First-principles data

[DFT (PBEsol)] Ir2B3 in P63/mmc, neutral B vacancy (6-fold site), 70-atom cell: near-Fermi-level density of states (DOS, window half-width ≈ 0.4 eV) = 0.242 states/eV per atom
[DFT (r2SCAN)] Cu2 Ir7 La3 in C2/m, No. 12, neutral Ir vacancy (7-fold site), 36-atom cell: near-Fermi-level density of states (DOS, window half-width ≈ 0.4 eV) = 0.620 states/eV per atom